First-principles data

[optB88-vdW//rev-vdW-DF2] the reaction Al(CH3CH(CH2)CH3)2(dmap)* → Al(CH3CH(CH2)CH3)(dmap)* + CH3CH(CH2)CH3* on Al/Cu-terminated η2-CuAl(001) (axes b < c < a), dmap: 1-dimethylamino-2-propoxide (remark: the same calculation in rev-vdW-DF2 missed its lab check): forward barrier Ea,fwd, referenced to the adsorbed reactant = 0.26 eV, ETS − E(gas-phase reactant) = -2.24 eV
[HISS] interstitial H atom in the vicinity of the a-La₂O₃/a-HfO₂ interface, 5.2 Å inside a-HfO₂ from interface 1, coordinated by 1 O (q = +1) or 3 Hf (q = -1) (remark: one site in one model; one charge is only metastable; the H stays a proton, with its electrons on the stack's own atoms; the same calculation in HSE06 missed its lab check): (+1/0) charge transition level above the a-La₂O₃ VBM = 5.36 eV
[DFT (PBEsol)] Mo(110), with half a layer of O in threefold hollows (2×1), band of the antisymmetric deformation of CH3 bonded to N (3 modes per cell) at the reacting site after the step SiMe3(NMe2) → SiMe3* + NMe2*, 1.1 nm² cell (remark: not checked against measurements; the product may have lower forms): integrated IR absorption intensity per cell, polarised along the surface normal = 0.4 km/mol
[HSE06 on r2SCAN geometries] amorphous In-Ga-Zn oxide (In:Ga:Zn = 2:3:1), Ga atom (bonded to 5 O; 3.67 Å from the defect) at interstitial H (charge -1; as H on metal; nearest metals In at 1.7 Å, In at 3.0 Å, Ga at 3.1 Å, Ga at 3.3 Å and Ga at 3.6 Å) (remark: such values missed their lab check; a learned potential made the glass; usually not the lowest form at this charge; the sign means little, as η is near 1): ⁷¹Ga NMR quadrupolar coupling parameter C_Q = 10.8 MHz
[HSE06 on r2SCAN geometries] a-InGaO (In:Ga = 1:2), In atom (bonded to 6 O; 3.92 Å from the defect) at an O vacancy holding one H (charge -1; as H on metal; the missing O was bonded to 2 In and 1 Ga; nearest metals In at 1.6 Å, Ga at 1.8 Å, In at 2.5 Å, Ga at 3.1 Å and Ga at 3.3 Å) (remark: such values missed their lab check, which had only other elements; a learned potential made the glass; metals trap two of the electrons, and in HSE06 such forms are almost never as stable as charge +1): indium-115 quadrupolar coupling C_Q = -163 MHz
[r2SCAN ΔSCF on r2SCAN+rVV10 geometries] bare Cu2O(111), surface Cu atom (bonded to 2 H and O, and to Si of the adsorbate; 0.3 Å below the adsorbate-free surface's top heavy atom) beside reacted SiH3(NiPr2) (split into C6H16NSi (on Cu and O) and H (on Cu)), coverage 0.81 per nm² (remark: its lab check passed, but had no case like this; another termination may be more stable; the surface is metastable, as it has a lower form; includes a rearrangement of the slab; other products may be lower; less sure for a transition metal in a compound): binding energy offset of the copper 2p3/2 photoemission peak from the substrate's own peak = 0.69 eV, Cu 2p3/2 initial-state shift vs. the substrate line = 0.12 eV, final-state term of ΔEB(Cu 2p3/2) relative to the substrate peak = 0.57 eV
[optB88-vdW on rev-vdW-DF2 geometries] bare tetragonal SrTiO3(001), TiO2-ended, ordered monolayer of the amine C10H6F17N (R-NH2 → RNH2*, R = 1H,1H,2H,2H-perfluorodecyl), packing density 1.65 molecules/nm², 1 per supercell (remark: not checked against measurements): energy of reaction per attached molecule starting from the unfunctionalised substrate and the gas (negative if downhill) = -2.61 eV
[HSE06 ΔSCF on r2SCAN+rVV10 geometries] β-Si₃N₄(0001) (6.0 NH₂/nm², 6.0 NH/nm²), N atom (in a molecule with no bond to the surface; bonded to H, C and Si; one of 2 alike) of intact adsorbed SiH2(NHtBu)2, coverage = 0.67/nm2 (remark: not checked against measurements): core-level N 1s binding-energy shift (relative to N bonded to H, C and Si in gaseous SiH2(NHtBu)2) = -1.36 eV
[HSE06 on r2SCAN geometries] amorphous In2O3, In atom (bonded to 6 O; 3.44 Å from the defect) at an O vacancy holding two H (charge 0; as two H on metals; the missing O was bonded to 4 In; nearest metals In at 2.1 Å, In at 2.2 Å, In at 2.4 Å, In at 2.9 Å and In at 3.9 Å) (remark: such values missed their lab check, which had only other elements; a learned potential made the glass): indium-115 quadrupolar coupling C_Q = 110 MHz
[HSE06 on r2SCAN geometries] indium phosphide (InP) in F4̄3m, Mn_In at the P core of the 90° Shockley partial dislocation, Burgers vector 1/6⟨112⟩, line along ⟨110⟩, glide plane (111), core structure: glide set, with the double-period reconstruction, one defect per 16.7 Å of line (remark: the same calculation in r2SCAN missed its lab check in Si; includes the potential of a charged line, which depends on the cell): binding energy to the dislocation in charge state -1 (positive = attractive) = 0.59 eV
[HSE06 on r2SCAN+rVV10 geometries] Al₀.₆₇Sc₀.₃₃N with dual cation substitution by Zn (4.17%) and Hf (4.17%) in the layered-hexagonal (h-BN-type) phase, layers held planar, cell and ions relaxed to zero stress, single Al₂₈Sc₁₆Hf₂Zn₂N₄₈ SQS cell (remark: not checked against measurements): highest occupied level relative to that of the wurtzite phase, aligned at the anions = 0.91 eV, CBO with respect to the wurtzite phase (anion-aligned, positive if higher than in wurtzite) = -0.51 eV
[rev-vdW-DF2] (101)-oriented alpha-cristobalite SiO₂ with 4.9 Q3 Si-OH surface sites per nm², band of the O-H stretch of weakly hydrogen-bonded OH bonded to Si (the higher in wavenumber of 2 such; 2 modes per cell) at the reacting site before the step O-SiMe3* + WF6 → O-WF5* + SiMe3F (earlier: SiMe3(NMe2) binds at O-H and loses NMe2 as HNMe2), A_cell = 1.6 nm²: average length of the stretching bonds = 0.977 Å
[HSE06 hybrid DFT] wurtzite GaN in P63mc, Ca on Ga's site next to Mn on Ga's site, charge +1, spin 1, about Cs symmetry, nucleus: Ga with 4 N at 1.93 to 2.07 Å, 3.17 Å from the atom with the most spin: e²qQ/h for ⁶⁹Ga = 29.9 MHz, asymmetry of the EFG tensor = 0.03, site spin magnetisation (Voronoi-cell integration) = 0.007 electrons, site-projected net spin of s character (PAW sphere) = 0.003 electrons, local p-channel spin population (PAW-sphere projection) = 0.005 electrons
[RPBE//rev-vdW-DF2] Si2H6 adsorbed on Si-terminated MnP-type RhSi(011) (axes b < a < c) precovered with 8.8 Cl per nm², 1.58 nm² cell (remark: the same calculation in rev-vdW-DF2 missed its lab check on clean surfaces; an adsorbed state may be short-lived; it binds differently on the clean surface): change in adsorption energy relative to the clean surface (positive = weaker binding) = 0.20 eV
[PBE0-D3(BJ)//ωB97X-D3(BJ)] gas-phase formation of HfBrCl₃ and BBr₂Cl from HfCl₄ and BBr₃ via ligand exchange (remark: not checked against measurements): ΔHTS (298 K, singlet, step 2 of 2, vs. separated reactants) = -7.1 kJ/mol
[r2SCAN meta-GGA] zirconium trialuminide (Al₃Zr) in I4/mmm, freestanding NW (wire axis ∥ [110], D = 0.79 nm), D0₂₃-type, 16 atoms per period along the axis, Al₁₂Zr₄ (remark: magnetic here, unlike the bulk, perhaps spuriously): mean bond-length relaxation (d_relaxed − d_ideal)/d_ideal from the ideal cut = -1.7 %, greatest width of the nanowire between atomic centres = 6.1 Å
[DFT (PBEsol)] hydrogen-terminated Si(001) 2×1 surface, band of the wag of BH2 bonded to two Si (mixed with the antisymmetric Si-B stretch of BH2 bonded to two Si; one mode per cell) at the reacting site after the step BH3(g) + H* → BH2* + H2(g) (at a surface Si atom), A_cell = 2.4 nm² (remark: other bonds also changed, which the equation doesn't show; the product may have lower forms): harm. freq. = 746 cm-1
[r2SCAN+rVV10] wurtzite GaN co-doped with Zn (16.7% of cation sites) and Si (16.7% of cation sites), (0001)-oriented film at -2% biaxial strain, single Ga₃₂Zn₈Si₈N₄₈ special quasirandom structure: average QTAIM atomic charge of Si = 3.15 e
[HSE06 hybrid DFT] interstitial O atom in the vicinity of the a-HfO₂/a-InGa₃Zn₂O₈ interface, inside the amorphous HfO₂ film, 3.1 Å off interface 1, +2 state bonded to 1 hafnium and 2 oxygen, -2 state bonded to 4 hafnium (remark: one site in one model; includes a wider rearrangement of the stack; the defect moves or rebonds away from this site; not converged with the cell's size; its depth differs with its charge; this method missed its lab check): (0/-2) charge transition level above the a-InGa₃Zn₂O₈ VBM = 2.14 eV, conduction band minimum of amorphous InGa₃Zn₂O₈ minus the (0/-2) charge transition level = 0.72 eV, (0/-2) charge transition level above the a-HfO₂ VBM = 1.61 eV, conduction band minimum of amorphous HfO₂ minus the (0/-2) charge transition level = 3.94 eV
[r2SCAN+rVV10] hydroxylated monoclinic HfO₂(1̄11) surface (2.3 terminal OH/nm², 2.3 bridging OH/nm²), Al atom (in C2H6Al; bonded to 2 C, and to 2 O of the surface) of the adsorbed product of the step O-H* + AlMe3 → O-AlMe2* + CH4, coverage = 0.76/nm2 (remark: the product may have lower forms): shortest Al–C bond length = 1.95 Å, longest Al–C bond = 2.02 Å, shortest adsorbate–surface Al–O distance = 1.77 Å, maximum Al–O bond distance to the substrate = 1.85 Å, height above the topmost non-hydrogen atom of the adsorbate-free surface = 0.7 Å
[harmonic transition-state theory on optB88-vdW//rev-vdW-DF2] the reaction SiH2I2* → SiHI2* + H* on Si-terminated NbSi2(10-12) precovered with 5.2 I per nm², 1.53 nm² cell (remark: the same calculation in rev-vdW-DF2 missed its lab check on clean surfaces' barriers; the surface itself rearranges): log10 of the forward rate coefficient in s⁻¹ at 200 °C = 4.7, log10 of the forward rate coefficient in s⁻¹ at 300 °C = 6.0, log10 of the forward rate coefficient in s⁻¹ at 400 °C = 6.9, log₁₀(k_−1/s⁻¹), reverse step, per site with θ = 1 for each reacting adsorbate, T = 300 °C = 4.7
[HSE06 on r2SCAN geometries] a-GaZnO (Ga:Zn = 1:1), O atom (bonded to 1 Ga and 3 Zn at 1.87 to 2.17 Å), defect-free quenched configuration #7 (remark: such values missed their lab check; a learned potential made the glass): electric quadrupole coupling constant C_Q of the O-17 nucleus = -2.80 MHz
[ωB97M-V/C-PCM//B3LYP-D4] water-induced Si–C bond rupture in a low-κ organosilicate modeled as a SiF₃-CH₃ cluster in aqueous solution, microsolvated with 1 extra H2O, in neat H2O, associative (via adduct) (remark: this method missed its lab check): log10 of the Eyring rate constant per bond (s⁻¹) in pure water at 25 °C = -17.3
[HSE06 hybrid DFT] V_Al near the interfaces of SiO₂ on polar-terminated Al₀.₂₅Ga₀.₇₅N, 5.8 Å into the Al0.25Ga0.75N from interface 1, the metal face, (0001), of Al0.25Ga0.75N against SiO2, at a site bonded to 4 N, Fermi level at the VBM of Al0.25Ga0.75N, against fcc Al (remark: one site in one model; not converged with the cell's size; an unsure charge correction; a hybrid's energy for a metal is a doubtful reference; not checked against measurements): defect formation energy E_f for q = -3 = 15.39 eV